DFT results

GGA-PBEsol gives ZnPb3O4 (space group Amm2) a ΔHf of -0.98 eV per atom.
HSE predicts that Fe5Ru4Si3 (space group Imm2) has a ΔHf of -0.49 eV per atom.